Simulation summary

Q: What does DFT (PBE) give for a (010)-oriented surface of ordered W$_{0.5}$Mo$_{0.5}$ (Cmmm) (4.4 Å film) (remark: doubtful: it includes the strain energy of another functional's geometry)?
A: The γ$_{surf}$ is 2.98 J/m².

Q: What does HSE06@PBE give for PbCdS$_2$ (R-3m)?
A: The calculated band gap is 1.35 eV.